DFT results

formula; case; theory; remark; result
amorphous SiO2 film surface with an areal OH density of 4.1/nm²; "reaction O-H* + HfCp(NMe2)3 → O-Hf(C5H5)(NMe2)2* + HNMe2 (HfCp(NMe2)3 = (cyclopentadienyl)tris(dimethylamido)hafnium) at a full inhibitor layer of methanesulfonic acid (bound by MeSO3H + OH* → CH3SO3* + H2O; 3.4 per nm²), less one molecule per cell,, cell footprint 1.45 nm², gas pressure set to 10 Pa"; transition-state theory on HSE06-D3(BJ)//r2SCAN+rVV10; "not checked against measurements; an unconfirmed saddle; one patch of a glass that a learned potential made; the slab has a lower form; with estimated vibrations"; "kB T² d ln k/dT for the reaction from the adsorbed state at 250 °C 0.71 eV; log k (base 10, k in s⁻¹) for the surface reaction from the adsorbed state at 250 °C 2.5; log10 of the reaction probability per surface collision at 250 °C -9.3"
bare rutile TiO2(110); ordered monolayer of the thiol C18H38S (R-SH → RS* + H*, R = octadecyl, H* on a surface anion), grafting density 5.23 molecules/nm², 2 per simulation cell; BEEF-vdW on rev-vdW-DF2 geometries; "this kind of calculation missed its lab check; sensitive to the slab's thickness; such changes were mostly too negative; not every molecule is bonded to the surface; protons moved, so the layer isn't quite the equation's product"; coating-induced vacuum level shift without band bending -0.85 eV